Computed values

Crystal, Space group, System, Theory, Remark, Result
interstitial O2 in a-InGaZnO with In:Ga:Zn = 3:1:2, -, "at a site beside a void where it rests at charge 0 as a triplet O2 molecule, with O bonded to In at 2.59 Å, and O bonded to no metal", HSE06, "a learned potential made the glass; not checked against measurements, and a related check on crystals missed; one site in one model", effective U of the defect 0.30 eV
HfCp(NMe2)3 adsorbed on bare Rh(111), -, "coverage 1.01 per nm², intact", rev-vdW-DF2, the same calculation in r2SCAN+rVV10 missed its lab check, adsorption energy E_ads (negative = exothermic) -2.80 eV
gas-phase dissociative ionization e⁻ + MgEt2 → MgEt + C2H5⁺ + 2 e⁻, -, -, ωB97M-V//ωB97X-D3(BJ), not checked against measurements, reaction threshold energy from thermochemistry at 0 K 10.39 eV
CuCl(110), -, "ligand transfer Cl* + H(Me2amd) → Me2amd* + HCl (Me2amd = N,N'-dimethylacetamidinate), which hands Me2amd to a top Cu atom (originally bonded to 3 Cl), 1.60 nm² cell", ωB97M-V//r²SCAN+rVV10, "r2SCAN+rVV10 missed its lab check on barriers; a higher saddle may lie on the way; the whole slab distorted, so it may not be the real surface", intrinsic barrier from the adsorbed state 1.78 eV; energy of the TS referenced to the separated reactants 0.51 eV; backward barrier from an intermediate 0.41 eV
an isolated pair of neutral Cu and Mo atoms, -, "lowest electronic state found, head-on collision, by centre-of-mass energy", scalar-relativistic MP2, not checked against measurements, distance of closest approach at 1 eV 1.882 angstrom; distance of closest approach at 300 eV 0.813 angstrom; distance of closest approach at 1000 eV 0.606 angstrom; distance of closest approach at 3000 eV 0.4285 angstrom
"In-Ga-Zn oxide (amorphous, 1:1:2 metal atomic ratio)", -, "O atom (bonded to 2 Ga and 1 Zn at 1.89 to 2.03 Å), defect-free, quenched sample 5", LAK on r²SCAN geometries, such values missed their lab check; a learned potential made the glass, ¹⁷O NMR quadrupolar coupling parameter C_Q 4.56 MHz
α-quartz silica, "P3_221, #154", "Si vacancy, charge 0", r²SCAN, such values missed their lab check; the frozen core may make Si's shifts 10 to 20% too large, "initial-state Si 2p BE shift vs. pristine bulk (one atom at 2.4 Å from the defect center, lower-valued of 2 distinct environments there) 0.49 eV; initial-state chemical shift of the silicon 2p binding energy, referenced to the perfect lattice, for the atom with the higher value of 2 distinct kinds lying 2.4 Å from the centre of the defect 0.55 eV; mean initial-state Si 2p binding energy shift of 2 atoms at 3.5 Å from the defect centre, relative to the pristine crystal 0.26 eV; initial-state Si 2p core-level binding energy shift relative to the pristine crystal for an atom 4.7 Å from the defect center 0.47 eV; initial-state Si 2p core-level binding energy shift relative to the pristine crystal for an atom 5.0 Å from the defect center 0.48 eV"
non-crystalline InGaZnO4, -, "O atom (bonded to 1 In, 1 Ga and 1 Zn; 3.97 Å from the defect) at an O vacancy holding one H (charge +1; as H on metal; the missing O was bonded to 2 In, 1 Ga and 1 Zn; nearest metals In at 2.0 Å, Zn at 2.1 Å, Ga at 2.2 Å, In at 2.8 Å and Zn at 3.2 Å)", LAK on r²SCAN geometries, such values missed their lab check; a learned potential made the glass, ¹⁷O NMR quadrupolar coupling parameter C_Q 3.97 MHz
4H-SiC(0001) with bilayer steps and an adsorbed H layer, -, "reaction Al(CH3)3(g) + H* → Al(CH3)2* + CH4(g) (exchange with a surface group; the two bonds swap partners) at a surface C atom at a step's edge, 2.62 nm² cell", ωB97M-V//r²SCAN+rVV10, not checked against measurements, "forward reaction barrier from the adsorbed state 2.04 eV; apparent barrier referenced to separated reactants 1.51 eV; backward barrier from the adsorbed products 2.34 eV; overall activation energy, largest rise from any state to a later one, with desorption included 2.04 eV"
"m-ZrO2 (011) slab in vacuum (P21/c, 5 cation layers)", -, bare, r²SCAN+rVV10, not checked against measurements; the k-mesh can miss a band edge, "electron affinity (EA) from the bulk conduction band minimum, higher-vacuum-level face 2.57 eV; depth of the bulk conduction band minimum below vacuum on the lower-vacuum-level side 2.19 eV"
reaction Mo((CH3)3CNH)((CH3)3CN)(NH3)* → Mo((CH3)3CN)2(NH3)* + H* on Mo/N-terminated β-Mo2N(001), -, -, RPBE//rev-vdW-DF2, "the program warned about an electronic state; the barrier may be too low, as DFT didn't follow the whole path", energy barrier for the surface reaction from the adsorbed initial state 1.09 eV
solid Hf(C5H5)(NMe2)2Cl, -, "molecular crystal, space group P21/c, 4 formula units per primitive cell, hypothetical packing copied from the Ti analogue", rev-vdW-DF2, -, density ρ 2.028 g/cm3; lattice constant along the unique axis 11.127 angstrom